bare W(110), surface W atom (bonded to 10 W, and to Cl of the adsorbate; level with the adsorbate-free surface's top heavy atom; one of 2 alike) beside intact adsorbed ZrCl4, coverage 0.88 per nm²
functional: r2SCAN on r2SCAN+rVV10 geometries
remark: partly dissociated, with a bond stretched by over 18%
W Bader charge (ground state): 0.11 e
Bader charge on core-ionised W, counting the hole's positive charge: -0.46 e
range of initial-state W 4f7/2 core-level shifts among like atoms (max − min): 0.05 eV